Calculated properties

| Compound | System | Method | Remark | Result |
|---|---|---|---|---|
| gaseous CuBr | name: copper monobromide | ωB97M-V without VV10//ωB97X-D3(BJ) | - | dipole moment 5.03 D |
| an isolated pair of neutral Sr and Hf atoms | lowest electronic state found, relative to the separate atoms | scalar-relativistic MP2 | not checked against measurements; lacks spin-orbit coupling, which matters here | interatomic potential at 1.1 Å 142.5 eV; interatomic potential at 1.2 Å 93.96 eV; interatomic potential at 1.3 Å 62.64 eV; interatomic potential at 1.4 Å 41.97 eV; interatomic potential at 1.5 Å 28.32 eV; interatomic potential at 1.6 Å 19.25 eV |